DFT results

| crystal | system | theory | remark | result |
|---|---|---|---|---|
| cubic GaAs | interstitial Ti (Ti_{i}), net charge +1, spin state S = 3/2, defect symmetry ~Td | PBEsol on HSE06 geometries | - | integrated spin density summed over all As sites 0.70 electrons; integrated spin density summed over all Ga sites 0.47 electrons; integrated spin density summed over all Ti sites 1.83 electrons |
| m-HfO2 | C-Sn pair (C_{O}–Sn_{Hf}), O site surrounded by 4 Hf atoms averaging 2.20 Å away, m_tot(q = 0) = 2 μB, m_tot(q = -1) = 1 μB, q = 0 not in its ground-state configuration | r²SCAN | one charge is never the lowest (negative U); the host also self-traps holes; such barriers missed their lab check, and real ones can be far lower | Marcus barrier for valence-band hole capture by the -1 charge state 0.24 eV |
| amorphous MgSiO3 | reaction Si-O + HBr → Si-Br + H-O of one molecule with one Si-O bond, at one 1.64 Å bond picked for a low transition state, with the attacked Si bonded to 4 O, and the leaving O to 2 Si and 1 Mg at angles of 124° and 130° to the bond, in the product | r2SCAN+rVV10 | a learned potential made the glass; other bonds change too | separation between the Si under attack and the departing O 2.30 Å; separation between the Si under attack and the incoming molecule's Br 2.26 Å; separation between the incoming molecule's Br and the transferred H 2.11 Å; O···H distance (leaving atom to transferred atom) 0.99 Å |
| the reaction Si2H6* → SiH3SiH2* + H* on Ru/Si-terminated CsCl-type RuSi(110) precovered with 14.4 Si per nm² | 0.97 nm² cell | harmonic transition-state theory on rev-vdW-DF2 | this method missed its lab check on clean surfaces' barriers; the surface itself rearranges | log10 of the reverse rate constant in s⁻¹ at 300 °C, per site at unit coverages 3.3 |